DFT results

* NH₂/NH-terminated amorphous Si₃N₄ (4.3 NH₂/nm², 4.3 NH/nm²), tricarbonyl(trimethylenemethane)ruthenium adsorbed on a full inhibitor layer of methanesulfonic acid (bound by MeSO3H + NH2* → CH3SO3* + NH3; 3.4 per nm²), 1.16 nm² cell: r2SCAN+rVV10 (remark: not checked against measurements; one patch of a glass that a learned potential made; the slab has a lower form) energy change on adsorption of the intact molecule (negative if bound) -0.68 eV
* methylated amorphous SiO2 (a model of SiOCH), with 2.8 Si-CH3 and 1.4 OH per nm², HfCl4 adsorbed on a full inhibitor layer of acetic acid (bound by AcOH + OH* → C2H3O2* + H2O; 0.7 per nm²), 1.45 nm² cell: optB88-vdW//r2SCAN+rVV10 (remark: not checked against measurements; one patch of a glass that a learned potential made; the slab may have a lower form) energy change on adsorption of the intact molecule (negative if bound) -1.09 eV
* bare TiN(100) slab, MoO2Cl2 adsorbed on a full inhibitor layer of pyrrole (bound by pyrrole → C4H4N* + ½ H2; 3.9 per nm²), 1.78 nm² cell: r2SCAN+rVV10 (remark: not checked against measurements; the inhibitors move aside, over an unknown barrier) energy change on adsorption of the intact molecule (negative if bound) -2.40 eV
* W(110) (clean surface), (cyclopentadienyl)trimethoxohafnium adsorbed on a full inhibitor layer of acetic acid (bound by AcOH → C2H3O2* + ½ H2; 7.4 per nm²), 1.48 nm² cell: rev-vdW-DF2//r2SCAN+rVV10 (remark: not checked against measurements) energy change on adsorption of the intact molecule (negative if bound) -0.47 eV
* amorphous Al₂O₃ film surface with an areal OH density of 7.2/nm², acetic acid adsorbed, 1.11 nm² cell: ωB97M-V//r2SCAN+rVV10 (remark: not checked against measurements; includes a surface proton's move; one patch of a glass that a learned potential made; the slab has a lower form) energy change on adsorption of the intact molecule (negative if bound) -1.42 eV
* Ru(0001) (clean surface), H2O adsorbed on a full inhibitor layer of 3-hexyne (bound by hexyne → C6H9* + ½ H2; 3.2 per nm²), 1.57 nm² cell: r2SCAN+rVV10 (remark: this method missed its lab check on layers' densities and losses) energy change on adsorption of the intact molecule (negative if bound) -0.39 eV
* amorphous HfO2 with 6.7 OH per nm², tetrakis(dimethylamido)hafnium adsorbed on a full inhibitor layer of trichloro(propyl)silane (bound by Si(nPr)Cl3 + H* → SiC3H7Cl2* + HCl; 2.5 per nm²), less one molecule per cell,, 1.19 nm² cell: rev-vdW-DF2//r2SCAN+rVV10 (remark: not checked against measurements; one patch of a glass that a learned potential made) energy change on adsorption of the intact molecule (negative if bound) -0.82 eV
* Mo(110) (clean surface), MoO2Cl2 adsorbed on a full inhibitor layer of butylamine (bound by BuNH2 → C4H10N* + ½ H2; 5.9 per nm²), less one molecule per cell,, 1.54 nm² cell: optB88-vdW//r2SCAN+rVV10 (remark: not checked against measurements; it binds more strongly between the inhibitors; the adsorbed precursor is ionized, so this holds only at about one per cell) energy change on adsorption of the intact molecule (negative if bound) -1.03 eV